Computed values

Hg3(AsO4)Br (P2_13); DFT-r2SCAN; minimum arsenic–oxygen bond distance d_min: 1.68 Å; minimum mercury–oxygen bond distance d_min: 2.24 Å; minimum mercury–bromine bond distance d_min: 2.97 Å